{"formula": "ordered In0.5Al0.5P", "sg": "No. 115", "case": "Te_P defect, with the pure elements as reservoirs", "xc": "HSE", "remark": "not checked against measurements", "formation energy ΔEf with the Fermi level at the center of the bandgap [eV]": 0.47, "q minimizing the formation energy E_f(q) at EF = Eg/2 above the VBM [e]": 1, "E_form at the VBM (q = +1) [eV]": -0.67}
{"formula": "rhombohedral Bi2Se3", "case": "Mn_i defect, with the pure elements as reservoirs", "xc": "r2SCAN+rVV10 with HSE06 band edges", "remark": "a lower state may be missing; not checked against measurements", "formation energy ΔEf with the Fermi level at the center of the bandgap [eV]": -1.14, "q minimizing the formation energy E_f(q) at EF = Eg/2 above the VBM [e]": 2}